crystal & space group & system & theory & remark & result \\
\hline
InAl2P2As & Imm2 & - & r²SCAN+SOC & - & average volume per atom 22.9 Å³ per atom \\
Y4LuP5 & I4/m & - & PET-OMat-S (machine-learned potential) & - & average volume per atom 22.5 Å³ per atom \\
TaW4MoAs6 & P3m1 & +0.8% uniaxial strain along [0001] & DFT-PBEsol & - & average DOS within approximately ±0.4 eV of the Fermi level 0.952 states/eV per atom; strain energy per atom 0.774 meV atom⁻¹; applied uniaxial stress (σ > 0 for tension) 2.175 GPa \\
BaNiCu2 & R3m & - & LAK & - & average DOS within approximately ±0.2 eV of the Fermi level 0.550 states/eV per atom; average electron speed at the Fermi level 5.067 10⁵ m/s \\
MnPtFe6 & P-6m2 & - & hybrid DFT (HSE06) & - & magnetic moment per atom 2.84 μB per atom \\
Ba2AgIn4Al3 & P-4m2 & - & PET-OMat-S (machine-learned potential) & - & E_f -0.30 eV/atom \\
FeCoAl & I4mm & on the lattice of FeCoGa & BEEF-vdW & - & magnetic moment per atom 1.20 μB per atom \\
Ba2ScAuS6 & Fm-3m & - & DFT (r2SCAN) & - & lattice constant a 9.856 angstrom; density 4.918 g/cm³; average nearest-neighbor distance ⟨d_NN⟩ 2.640 angstrom \\
YVNO & P4/mmm & - & DFT-PBEsol & - & E_f -1.79 eV/atom \\
Eu2Zn7Al & P-4m2 & +2% uniaxial strain along [110] & MACE-MPA-0 (machine-learned potential) & - & strain energy per atom 1.206 meV atom⁻¹; applied uniaxial stress (σ > 0 for tension) 0.946 GPa \\
YScGaN3 & Imm2 & - & DFT-PBEsol & - & electron effective mass 0.34 mₑ \\
Cs2CrClBr5 & I4mm & - & rev-vdW-DF2+U & - & average DOS within approximately ±0.2 eV of the Fermi level 1.219 states/eV per atom; spin polarization P close to the Fermi level 17.45 %; maximum local spin moment 3.127 Bohr magnetons \\
YZrTaO6 & P-31c & - & DFT (r2SCAN) & - & E_f -3.58 eV/atom \\
Co5GaC2 & Immm & -0.5% biaxial strain in the (001) plane & DFT (r2SCAN) & doubtful: it relaxed to a cell whose proportions differ from the given one's by over 8% & average volume per atom 9.5 Å³ per atom \\
ZrMnCoSn & F-43m & - & DFT (r2SCAN) & - & E_f -0.09 eV/atom \\
MgIn2AlSn2 & Ibam & - & PET-OMat-S (machine-learned potential) & - & E_f 0.00 eV/atom \\